Computed values

tetragonal aluminum arsenate [I4₁md] by r2SCAN, of the electrons alone, at long wavelengths -> refraction index 1.970, Δn 0.015 [observed: AlAsO4 (trigonal, P3121): refractive index = 1.596 (at 589.6 nm)]